Simulation summary

Q: What does r2SCAN meta-GGA give for Br4CsRe (space group P4/mmm)?
A: The net magnetic moment μ is 0.00 μB per atom.